First-principles data

- Hf3GaY2N3 [No. 12]: r2SCAN formation energy -1.50 eV per atom
- TaMnSr2O6 [No. 87]: r2SCAN formation energy -3.04 eV per atom
- layered TiLiO2: r2SCAN formation energy -2.84 eV per atom
- WSrO4 [No. 14]: r2SCAN+rVV10 formation energy -2.85 eV per atom [measured: WSrO4 (tetragonal, I41/a): formation enthalpy -1656 kJ/mol]